Simulation summary

DFT-r2SCAN gives Ga2IrSi2 (space group C2/m, no. 12) a smallest zone-centre mode Grüneisen parameter γ_i (ω > 50 cm⁻¹) of 0.73, a −∂ln ω/∂ln V of the highest-frequency phonon at Γ of 1.72, a dω/dP of the highest-frequency Γ-point mode of 5.19 cm⁻¹ per GPa, a frequency of the highest optical mode at q = 0 neglecting LO–TO splitting of 409 cm⁻¹, a pressure slope dν/dP of the highest-wavenumber Raman band of 5.19 cm⁻¹ per GPa and a hydrostatic bulk modulus of 136 GPa.

DFT-r2SCAN gives AsGeIr (space group P21/c, no. 14) a smallest zone-centre mode Grüneisen parameter γ_i (ω > 50 cm⁻¹) of 0.23, a −∂ln ω/∂ln V of the highest-frequency phonon at Γ of 1.37, a dω/dP of the highest-frequency Γ-point mode of 2.49 cm⁻¹ per GPa, a frequency of the highest optical mode at q = 0 neglecting LO–TO splitting of 300 cm⁻¹, a pressure slope dν/dP of the highest-wavenumber Raman band of 2.49 cm⁻¹ per GPa and a hydrostatic bulk modulus of 165 GPa.

DFT-r2SCAN predicts that beta-strontium disilicide has a smallest zone-centre mode Grüneisen parameter γ_i (ω > 50 cm⁻¹) of 0.94, a −∂ln ω/∂ln V of the highest-frequency phonon at Γ of 1.62, a dω/dP of the highest-frequency Γ-point mode of 12.56 cm⁻¹ per GPa, a frequency of the highest optical mode at q = 0 neglecting LO–TO splitting of 426 cm⁻¹, a pressure slope dν/dP of the highest-wavenumber Raman band of 12.56 cm⁻¹ per GPa and a hydrostatic bulk modulus of 55 GPa.

DFT-r2SCAN gives GeHfPt (space group Pnma, no. 62) a smallest zone-centre mode Grüneisen parameter γ_i (ω > 50 cm⁻¹) of 1.63, a −∂ln ω/∂ln V of the highest-frequency phonon at Γ of 1.79, a dω/dP of the highest-frequency Γ-point mode of 2.43 cm⁻¹ per GPa, a frequency of the highest optical mode at q = 0 neglecting LO–TO splitting of 257 cm⁻¹, a pressure slope dν/dP of the highest-wavenumber Raman band of 2.43 cm⁻¹ per GPa and a hydrostatic bulk modulus of 189 GPa.